Simulation summary

Compound; Space group; Functional; Electronic dielectric permittivity εel (r2SCAN meta-GGA); lab value
Ba3HfO4(O2); P2/m; r²SCAN; 3.84; -
CuBaP; Pnma; r²SCAN; 7.99; -
GaNaO2; Pnma; r²SCAN; 3.37; -
In10Cd4CuAg5Li4S24; P-4; r²SCAN; 5.77; -
WTaLiO6; R3; r²SCAN; 5.11; -
InScI6; R3; r²SCAN; 4.68; -
TiTlS4; P2_1/c; r²SCAN; 7.55; -
ZnTeO3; Pnma; r²SCAN; 5.04; -
NbGa24B7N32; P1; r²SCAN; 5.83; -
SnLi2TeO6; Pnn2; r²SCAN; 3.52; -
beta-AgI; P63mc; r²SCAN; 4.67; electronic permittivity = 4.2 (β (wurtzite))
BeZnS2; Pmc2_1; r²SCAN; 5.21; -
Al4Mg3Ba4O12; I4/mmm; r²SCAN; 3.08; -
GaNa2IO6; P2_1/c; r²SCAN; 3.89; -
Y2O2CN2; P-3m1; r²SCAN; 3.80; -
YScSe3; Fddd; r²SCAN; 7.57; -